Calculated properties

Fe5B2Si in I4/mcm, Co atom occupying a Fe lattice site (Co_{Fe}) (3-fold site), 1 of 20 replaced; r2SCAN; substitution energy: 0.11 eV
Pd2Sr2Ba (100) surface in Cmc21, 8.9 Å thin film; vdW-DF3-opt2; density of states within about 0.2 eV of the Fermi level: 0.550 states/eV per atom
Ni5Pt6Mo, (001) thin film, ~11 Å slab cut parallel to the {110} planes of the tetragonal parent structure; r2SCAN; calculated band gap: 0.00 eV
Cs2CuAuBr6 in I4/mmm; PBEsol (remark: without LO-TO splitting); highest zone-center phonon frequency: 299 cm-1
Co5NiSe8 in I-4m2, neutral Co vacancy (6-fold site), 28-atom cell; r2SCAN; density of states within about 0.4 eV of the Fermi level: 0.599 states/eV per atom
Ag4Y3Ca in P4/mmm, neutral C in an interstitial position (C_{i}), 32-atom host supercell; r2SCAN+SOC; density of states within about 0.4 eV of the Fermi level: 0.632 states/eV per atom
pyrite-type SnO2 in Pa-3, Ta substituting for Sn, 1 in 8; PBEsol; substitution energy: -2.92 eV
AuPd2Se3 in P-3m1, Cu atom occupying an Au lattice site (Cu_{Au}), 1 of 6 replaced; PBEsol; substitution energy: 0.30 eV
CdMg5Ir8Si2 in Amm2; r2SCAN+SOC; density of states within about 0.4 eV of the Fermi level: 0.399 states/eV per atom
HfNi4P2 in P42/mnm, (001) surface, 8.8 Å film; HSE06; calculated band gap: 0.00 eV
CoNi2Sn4 in C2/m, (001) surface, 10.0 Å film; HSE06; calculated band gap: 0.00 eV
MnGeSe4 in P2/m, 2D form, 1 ML; HSE06; calculated band gap: 0.00 eV
PtNbSi (010) surface in Pnma, 9.5 Å thin film; LDA; calculated band gap: 0.00 eV
ZnNiIrY2 in Imm2; r2SCAN; volume: 19.2 Å³/atom
CuC2NH2Br, Te atom occupying a Br lattice site (Te_{Br}) in a sheet, 16.7% Te-doped; HSE06 (remark: doubtful); electron affinity: 4.06 eV
Cu2SiS3 in Cmc21, (110) surface, 16.3 Å film; r2SCAN; electron affinity: 4.06 eV
Al3In5P3As5 in Pm, neutral As-on-P antisite defect (As_{P}) (next to 3 Al and 1 In), 32-atom cell, μi = μi(pure element); r2SCAN; formation energy: 0.04 eV
In2La6N (111) surface in Fm-3m, 17.5 Å thin film; HSE06 (remark: doubtful: it includes the strain energy of another functional's geometry); surface energy: 0.80 J/m2
AgCrTiS4 in P2/m, Cd substituting for Ag (site 1 of 2), 1 in 4; mBEEF (remark: doubtful: the moment doesn't fit the electron count, so bands are partly filled on this k-mesh); net spin moment of the cell: 11.89 μB; largest spin moment on one atom: 2.897 μB
Pd3ScMg2 in P4/mmm, neutral Pd vacancy (V_{Pd}) (next to 4 Mg, 6 Pd and 4 Sc), 24-atom cell, μi = μi(pure element); HSE06 (remark: doubtful: it includes the strain energy of another functional's geometry); formation energy: 2.29 eV
MnPt4CoNi3 in Imm2; HSE06; net magnetic moment: 1.15 μB/atom
In4Pd2YLa (010) surface in Amm2, 6.8 Å thin film; PBEsol; work function: 3.89 eV
Cu2Ni3Co5 in Pm; r2SCAN; lattice constant a: 2.456 Å; lattice constant b: 4.035 Å; lattice constant c: 10.97 Å
Bi2AgF8 in C2/m, neutral Bi vacancy (V_{Bi}), 33-atom host supercell; HSE06 (remark: doubtful: the average over energy may be far from the value at the Fermi level itself, and can even change the other way); density of states within about 0.4 eV of the Fermi level: 0.073 states/eV per atom